[Boltzmann equation in r²SCAN] monoclinic BaO8P2Si (C2/m): Wigner coherence term as a fraction of the total lattice thermal conductivity at 600 K (r2SCAN, Boltzmann transport) = 19.00 %, ratio of κ_L in the most conductive direction to that in the least conductive at 600 K (Boltzmann transport, r²SCAN) = 2.66, smallest principal value of the lattice thermal conductivity tensor at 600 K from the Boltzmann transport equation with r²SCAN = 1.62 W/(m K), ⟨Γ/ω⟩ (phonon BTE, r2SCAN, 600 K) = 3.70 %, mean phonon thermal conductivity at 600 K calculated with the r2SCAN functional = 2.9 W/(m K)